Computed values

Hf2ZrTiSe8 (No. 12), ultrathin sheet, 2-layer slab by HSE06+D3 -> electron affinity (EA) 5.1 eV
KFeMo2O8 (No. 164), (10-10) surface plane, 9.8 Å thick layer by vdW-DF2 (remark: doubtful) -> electron affinity (EA) 5.2 eV
thorium nitride iodide (ThNI), bromine dopant on an iodine site (Br_I) in a sheet, 12.5% Br doping by GGA-PBEsol -> electron affinity (EA) 3.3 eV
HfPt2S3Se3 (No. 8), ultrathin sheet, 3-layer slab by rVV10 (remark: doubtful) -> electron affinity (EA) 5.4 eV
B4P2AsSb (R3m), (11-20) surface, 6.7 Å film by r²SCAN+D4 -> electron affinity (EA) 4.8 eV
SrGaAlSe4 (No. 125), (100) surface plane, 7.7 Å thick layer by TASK -> electron affinity (EA) 3.0 eV
LuTlS2 (No. 166), (11-20) surface plane, 7.7 Å thick layer by HSE -> electron affinity (EA) 2.9 eV
LaSbP2 (Cm), (010) surface, 15.9 Å film by LAK -> electron affinity (EA) 4.3 eV
Te2Se (No. 160), ultrathin sheet, 2-layer slab by rVV10 (remark: doubtful) -> electron affinity (EA) 5.6 eV
CaMg5As4 (No. 164), (11-20) surface plane, 4.3 Å thick layer by HSE -> electron affinity (EA) 3.1 eV
ordered Hf0.25Zr0.75S2 (No. 166), ultrathin sheet, 2-layer slab by rVV10 -> electron affinity (EA) 5.4 eV
Y2Sc2AlN5 (C2/m), (100) surface, 18.8 Å film by r²SCAN+SOC -> electron affinity (EA) 2.7 eV
Ca2ScOsO6 (P21/c), (010) surface, 11.2 Å film by GGA-PBEsol (remark: not the ground state) -> electron affinity (EA) 4.4 eV
AgZn2AlSe4 (No. 121), (100) surface plane, 14.4 Å thick layer by HSE -> electron affinity (EA) 4.5 eV
ZnPbF6 (No. 148), (10-10) surface plane, 7.6 Å thick layer by vdW-DF2 -> electron affinity (EA) 8.2 eV
ScBi2S4Cl (No. 12), (010) surface plane, 9.8 Å thick layer by SOGGA -> electron affinity (EA) 4.7 eV